near-interface N_Si in the Si3N4/Si(001) system, 2.1 Å deep in Si, measured from interface 1 by r²SCAN (remark: one site in one model; shallow levels aren't counted; includes a wider rearrangement of the stack) -> most stable defect charge state with the Fermi energy at the top of the silicon valence band 1 e, q(EF = EC), Si -1 e
H interstitial near the Si(001) interface with SiO2, 0.4 Å deep in the amorphous SiO2 measured from interface #1, number of bonds: 1 to O for charge +1 e, 1 to Si for charge -1 e by HISS (remark: one site in one model; shallow levels aren't counted) -> most stable defect charge state with the Fermi energy at the top of the silicon valence band 1 e, q(EF = EC), Si -1 e
near-interfacial V_Si center in an Al2O3-on-Si(001) stack, 3.0 Å into the Si from interface 2, the lower (001) face of Si against Al2O3, at a site bonded to 4 Si by HISS (remark: one site in one model; shallow levels aren't counted; a nearby site is lower; a lower state of another sort isn't counted; includes a wider rearrangement of the stack; a broken-symmetry spin state) -> most stable defect charge state with the Fermi energy at the top of the silicon valence band 1 e, q(EF = EC), Si -2 e